Calculated properties

formula; space group; system; theory; remark; result
CdI2-type HfS2; -; Pt replacing Hf; r²SCAN+rVV10 with HSE06 band edges; "spin-orbit coupling matters here, and is left out; less sure for a partly filled d or f shell; a charge may not be stable"; "(0/-) defect level above the top of the valence band 1.71 eV; (0/-) defect level below the bottom of the conduction band 0.15 eV; (-/2-) defect level above the top of the valence band 1.82 eV; (-/2-) defect level below the bottom of the conduction band 0.03 eV"
BAs (F-43m) with Se on 3.12% of the As sites (1.1×10²¹ cm⁻³); -; periodic array of neutral dopants, at the undoped r2SCAN lattice, no spin-orbit coupling; HSE06 on r²SCAN geometries; not checked against measurements; "ratio of free-electron concentration to dopant concentration 1; calculated undoped host band gap 1.820 eV"
β-Ga2O3; C2/m, monoclinic; oxygen divacancy, charge +1, spin 1/2, on the O site with 3 Ga at a mean 1.91 Å and the O site with 3 Ga at a mean 1.87 Å, about C1 symmetry, nucleus: Ga with 5 O at 1.90 to 2.03 Å, 3.57 Å from the atom with the most spin; PBEsol on HSE06 geometries; this charge is never the stable one; "⁶⁹Ga quadrupole coupling constant 28.8 MHz; Voronoi atomic spin population ρ 0.090 electrons"
hafnon (HfSiO4); -; complex of La replacing Hf and a Si antisite on the Hf site, in its lowest form at each charge; DD-r²SCAN; not checked against measurements; "relaxation volume ΔV_rel of the -2 charge state, Fermi energy at the valence band edge 20.7 Å³; defect relaxation volume in charge state -2 at EF = E_CBM 13.0 Å³"